First-principles data

Compound	Symmetry	Functional	Remark	Energy of mixing from MoS2 and NbS2 in the R3m structure [meV/atom]
NbMo3S8	R3m	rev-vdW-DF2	doubtful: it includes the strain energy of another functional's geometry	-1.452
Nb3MoS8	R3m	HSE06+D3(BJ)	doubtful: the cell and its end members may not have kept one structure	4.756